First-principles data

Task: estimate the r2SCAN+rVV10 result for a vacuum-separated ZrO$_{2}$ (011) slab containing 8 cation planes and constructed from the non-centrosymmetric orthorhombic structure (space group Pca2_1) (polar axis ∥ c, double-sided H$_{2}$O adsorption at 3 per 38 Å² per face) (remark: not checked against measurements).
Answer: effective coordination number (ECN) in cation layer 7, counting from the positively polarised face 6.6 and effective coordination number (ECN) in cation layer 8, counting from the positively polarised face 6.4

Task: estimate the r2SCAN+rVV10 result for a vacuum-separated Hf$_{0.5}$Zr$_{0.5}$O$_{2}$ (001) slab containing 8 cation planes and constructed from the non-centrosymmetric orthorhombic structure (space group Pca2_1) (alternating hafnium and zirconium planes, polar c axis, 2 H$_{2}$O taken up for every 26 Å² of each face, faces designated by the polarization as cut) (remark: not checked against measurements; the film left that phase as it relaxed, and what it became depends on the search).
Answer: effective coordination number (ECN) in cation layer 7, counting from the positively polarised face 6.7 and effective coordination number (ECN) in cation layer 8, counting from the positively polarised face 6.7